Computed values

crystal & system & theory & remark & result \\
\hline
Ir(CH$_{2}$CHCH)* → Ir* + CH$_{2}$CHCH* on the Ir(100) surface & - & r²SCAN+rVV10//rev-vdW-DF2 & the same calculation in rev-vdW-DF2 missed its lab check & activation energy from the adsorbed reactant 0.61 eV \\
the reaction Al(hfac)(CH3)* → Al(CH3)* + hfac* on Al/Cu-terminated θ-CuAl2(101) & hfac: hexafluoroacetylacetonate & optB88-vdW//rev-vdW-DF2 & the same calculation in rev-vdW-DF2 missed its lab check; the saddle has no imaginary mode on a rigid slab & activation energy from the adsorbed reactant 1.41 eV \\
reaction AlCl* → Al* + Cl* on Al-terminated D023-ZrAl3(110) & - & rev-vdW-DF2 & this method missed its lab check & activation energy from the adsorbed reactant 0.27 eV; E$_{a}$,app (from the gas-phase reactant) -1.59 eV \\
surface reaction SiH$_{2}$I$_{2}$* → SiHI$_{2}$* + H* over NiSi(111) (Ni/Si termination) at an iPr-dad coverage of 0.6 per nm² & 1.54 nm² cell, iPr-dad: 1,4-diisopropyl-1,4-diazabutadiene & rev-vdW-DF2 & this method missed its lab check on clean surfaces' barriers; an adsorbed state may be short-lived; a lower path, on which other bonds change too, may exist; further bonds break past the saddle & activation energy from the adsorbed reactant 1.18 eV \\
reaction Ni(CH2CHCH2)(Cp)* → Ni(CH2CHCH2)* + (Cp)* on Al-terminated NiAl(100) & - & rev-vdW-DF2 & this method missed its lab check & activation energy from the adsorbed reactant 0.18 eV; E$_{a}$,app (from the gas-phase reactant) -3.51 eV \\
loss of one H atom from adsorbed SiH$_{4}$ to the Mo(110) surface, leaving SiH$_{3}$* and H*, at a N(CH$_{3}$)$_{2}$ precoverage of 2.7 per nm² & 1.12 nm² cell & optB88-vdW//rev-vdW-DF2 & the same calculation in rev-vdW-DF2 missed its lab check on clean surfaces' barriers; an adsorbed state may be short-lived; it may split as it lands & activation energy from the adsorbed reactant 0.02 eV \\
cleavage of C$_{2}$H$_{5}$* into C$_{2}$H$_{4}$* and H* on Al/Cu-terminated η2-CuAl(001) (setting with b shortest and a longest) & - & RPBE//rev-vdW-DF2 & - & activation energy from the adsorbed reactant 1.49 eV \\
reaction Rh(PF3)* → Rh* + PF3* on Al/Rh-terminated RhAl(110) precovered with 11.9 Al per nm² & 1.01 nm² cell & RPBE//rev-vdW-DF2 & - & activation energy from the adsorbed reactant 0.62 eV; reverse activation barrier from the separately adsorbed products 0.12 eV; E$_{TS}$(covered) − E$_{TS}$(clean), both relative to the gas phase -2.61 eV \\
surface reaction SiH$_{3}$N(CH$_{3}$)$_{2}$* → SiH$_{2}$N(CH$_{3}$)$_{2}$* + H* on CoSi (100), Co/Si-terminated, carrying 1.9 Cp per nm² beforehand & 1.56 nm² cell & rev-vdW-DF2 & this method missed its lab check on clean surfaces' barriers; it may split as it lands & activation energy from the adsorbed reactant 0.04 eV \\
the reaction Rh(CH2CHCHCH2)(Cp)* → Rh(cyclo[CCHCHCHCH])(CH2CHCHCH2)* + H* on Rh(111) precovered with 1.9 (Cp) per nm² & 1.57 nm² cell & rev-vdW-DF2 & this method missed its lab check on clean surfaces' barriers; an adsorbate's ring lies on the surface, and has nearly left its metal; an adsorbed state may be short-lived & activation energy from the adsorbed reactant 0.51 eV \\
scission of surface-bound Hf(NH)Cl into surface-bound HfCl and NH on the Hf/N termination of HfN(100) & - & optB88-vdW//rev-vdW-DF2 & the same calculation in rev-vdW-DF2 missed its lab check & activation energy from the adsorbed reactant 2.55 eV \\
the reaction Si2Cl6* → 2 SiCl3* on Mo/Si-terminated tetragonal MoSi2(110) & - & RPBE//rev-vdW-DF2 & the barrier may be too low, as DFT didn't follow the whole path; it probably has a faster way to split & activation energy from the adsorbed reactant 0.39 eV; E$_{a}$,app (from the gas-phase reactant) 0.33 eV \\